{"compound": "free-standing (111) slab of nonpolar orthorhombic (Pbcn) Hf0.5Zr0.5O2 with 5 cation layers", "system": "indices in the a, b, c = 4.9, 5.7, 5.2 Å setting, Hf/Zr alternating plane by plane, after adsorption of 2 H2O per side per 48 Å² cell", "method": "r²SCAN on r²SCAN+rVV10 geometries", "remark": "not checked against measurements; sensitive to the arrangement of H", "size of the vacuum-level shift from one face to the other [eV]": 0.17}
{"compound": "a free-standing (111) film of 5 cation layers cut from monoclinic (P21/c) ZrO2", "system": "with 5 H2O taken up on each face per 49 Å² cell", "method": "r²SCAN+rVV10", "remark": "not checked against measurements; some molecules are loosely bound and turn easily; sensitive to the arrangement of H", "size of the vacuum-level shift from one face to the other [eV]": 0.01, "change in ionization potential relative to the bare film (from the bulk VBM, averaged over both surfaces) [eV]": -1.70}
{"compound": "a free-standing (110) film of 8 cation layers cut from cubic (Fm-3m) HfO2", "system": "with 3 H2O taken up on each face per 36 Å² cell", "method": "LDA on r²SCAN+rVV10 geometries", "remark": "not checked against measurements; the film left that phase as it relaxed, and what it became depends on the search; some molecules are loosely bound and turn easily; sensitive to the arrangement of H", "size of the vacuum-level shift from one face to the other [eV]": 1.39}
{"compound": "a free-standing (101) film of 4 cation layers cut from anatase (I41/amd) TiO2", "system": "2×1 cell, with 4 HF taken up on each face per 39 Å² cell", "method": "r²SCAN+rVV10", "remark": "not checked against measurements; some molecules are loosely bound and turn easily; sensitive to the arrangement of H", "size of the vacuum-level shift from one face to the other [eV]": 0.46, "change in ionization potential relative to the bare film (from the bulk VBM, averaged over both surfaces) [eV]": 0.83}